formula & case & functional & remark & result \\
\hline
loss of one H atom from adsorbed CCHCH$_{2}$CH(O)CHC to the W(110) surface, leaving CCHCH(O)CH$_{2}$CC* and H* & - & r²SCAN+rVV10//rev-vdW-DF2 & not checked against measurements & reaction energy (each species adsorbed separately) -1.18 eV \\
Cu/Ag(2 ML)/Mo(110) (single adatom, pseudomorphic film) & - & r²SCAN+rVV10 & this method missed its lab check on metal adatoms; probably depends on the cell's size; the added element's arrangement is assumed; one such structure, met by chance & adsorption energy from the free atom, once it has entered or rearranged the surface -3.016 eV \\
free pair of neutral rhenium and bismuth atoms & lowest state identified, spin-unrestricted SCF & scalar-relativistic r²SCAN & - & net number of unpaired spins (0.5 Å apart) 2; net number of unpaired spins (0.6 Å apart) 0.00; net number of unpaired spins (0.7 Å apart) 0.00; net number of unpaired spins (0.8 Å apart) 0.00; net number of unpaired spins (0.9 Å apart) 0.00; net number of unpaired spins (1 Å apart) 0.00 \\
the gas-phase oxidative addition Mo(CO)5 + SiH2Cl2 → Mo(SiH2Cl)Cl(CO)5 & - & transition-state theory with Eckart tunneling on r²SCAN-D4//ωB97X-D3(BJ) & the same calculation in ωB97M-V missed its lab check on rates; may be far slower at low pressure & log10 of the rate constant in cm³ molecule⁻¹ s⁻¹ (100 °C, high-pressure limit) -17.6; log10 of the rate constant in cm³ molecule⁻¹ s⁻¹ (200 °C, high-pressure limit) -17.1; log10 of the rate constant in cm³ molecule⁻¹ s⁻¹ (300 °C, high-pressure limit) -16.7; log10 of the rate constant in cm³ molecule⁻¹ s⁻¹ (400 °C, high-pressure limit) -16.4 \\
Nb(110) bearing 3.3 terrace F per nm² & etch step *NbO + *F → NbOF(g) (the Nb is an adatom, and takes F from the terrace), A = 1.23 nm² per surface cell & RPBE//r²SCAN+rVV10 & not checked against measurements; its electronic state is in doubt & activation barrier 0.50 eV \\
amorphous In-Zn-O with In:Zn = 1:5 & In atom (neighbours O at 2.10, 2.10, 2.11, 2.14 and 2.16 Å; nearest metal Zn at 2.94 Å; 4.99 Å from the defect) at an O vacancy (charge +1; the missing O was bonded to 2 In and 2 Zn; nearest metals In at 2.0 Å, Zn at 2.1 Å, In at 2.5 Å, Zn at 2.6 Å and Zn at 3.4 Å) & LAK on r²SCAN geometries & not checked against measurements; a learned potential made the glass; it may ionize in a larger cell; the isotropic part lacks core polarization; this form is never the stable one in HSE06 & isotropic ¹¹⁵In hyperfine coupling 114 MHz; principal ¹¹⁵In hyperfine value (smallest in size) 109 MHz; principal ¹¹⁵In hyperfine value (middle in size) 110 MHz; principal ¹¹⁵In hyperfine value (largest in size) 123 MHz \\
amorphous Ga-Zn oxide (Ga:Zn = 1:5) & 10 O atoms (those within 4 Å of the defect) at an O vacancy holding one H (charge +1; as H on metal; the missing O was bonded to 2 Ga and 1 Zn; nearest metals Ga at 1.7 Å, Zn at 1.8 Å, Ga at 3.0 Å, Zn at 3.5 Å and Zn at 3.5 Å) & r²SCAN & not checked against measurements; a learned potential made the glass; includes a lasting rearrangement of the glass; without the cell's charged background, about 0.2 eV higher per unit of positive charge & mean initial-state O 1s binding-energy shift (relative to the same atoms without the defect) -0.10 eV \\
one Mo atom on free-standing graphene with a six-atom hole (one ring) whose 6 rim atoms each carry one F & - & rev-vdW-DF2 on r²SCAN+rVV10 geometries & the same calculation in r2SCAN+rVV10 missed its lab check; the highest hop lies on one face, not in the crossing & energy relative to the free atom (at the transition state for passing through) -0.09 eV; energy relative to an adatom on the pristine sheet (at the transition state for passing through) 0.26 eV \\
[FeF$_{5}$(H$_{2}$O)]²⁻(aq) & octahedral, S = 5/2 & B3LYP-D4/C-PCM with no outer waters & - & shortest bond length from Fe to F 1.916 Å; longest bond length from Fe to F 1.951 Å; bond length from Fe to water 2.314 Å \\
Ru-site vacancy at the Al-terminated surface of the Os$_{2}$Al$_{3}$-type Ru$_{2}$Al$_{3}$(101) slab & unreconstructed surface, lowest-energy termination & GGA-PBEsol & the same calculation in r2SCAN missed its lab check on pure metals' adatoms; its lowest form is Al vacancy plus Al on Ru's site; a lower path may exist; this ideal face wouldn't be stable in equilibrium; uses lower magnetic states in which it wasn't relaxed & migration barrier (across [010]) 3.61 eV; activation energy of diffusion, formation plus migration (across [010], stoichiometric crystal at 300 °C) 4.67 eV; migration barrier counted from the lowest metastable state on its path (across [010]) 3.61 eV \\
silicon (Si) & interstitial scandium atom ($\mathrm{Sc_{i}}$), charge 0, spin 3/2, about Td symmetry, nucleus: Si with 4 Si at 2.35 Å, 9.73 Å from the atom with the most spin, mean of 12 alike & HSE & the ground state is unsure; sensitive to the k-mesh & net spin on the atom (in its Voronoi cell) 0.003 electrons; net s spin on the atom (in its PAW sphere) 0.001 electrons \\
electrode reaction [RuF(OH)$_{2}$(H$_{2}$O)$_{3}$]⁺ + e⁻ = [RuF(OH)$_{2}$(H$_{2}$O)$_{3}$] in aqueous solution & - & r²SCAN-D4/SMD//B3LYP-D4 with 12 explicit outer waters & the method's mean absolute error on like measurements is 0.30 V & standard reduction potential vs SHE 0.33 V \\